Task: estimate the r²SCAN result for Ba4Ir3Ag in Pm, no. 6.
Answer: DOS(E_F) 0.20 per eV per atom

Task: estimate the r²SCAN result for HfV2Mo in Immm, no. 71.
Answer: DOS(E_F) 1.02 per eV per atom

Task: estimate the r²SCAN result for Y3Sc4 in Immm, no. 71.
Answer: DOS(E_F) 1.09 per eV per atom

Q: What does r²SCAN give for TiCuGaAl in Pmmm, no. 47?
A: The DOS(E_F) is 0.40 per eV per atom.